{"formula": "tetragonal lead scandium tantalum oxide (Pb2ScTaO6)", "sg": "P4/mmm", "xc": "r2SCAN", "calculated minimum direct energy gap [eV]": 2.450}
{"formula": "monoclinic Pb2Cd2BeSe5", "sg": "Cm", "xc": "r2SCAN", "calculated minimum direct energy gap [eV]": 1.665}
{"formula": "orthorhombic Rb2CdGe", "sg": "Cmcm", "case": "using the Rb2CdPb cell parameters", "xc": "HSE06", "remark": "doubtful: the gap is so narrow that the bands may be crossed or inverted", "calculated minimum direct energy gap [eV]": 0.325}
{"formula": "hexagonal germanium carbide (GeC)", "sg": "P6_3/mmc", "case": "uniaxially strained by -1.2% along [0001]", "xc": "TASK", "calculated minimum direct energy gap [eV]": 0.995}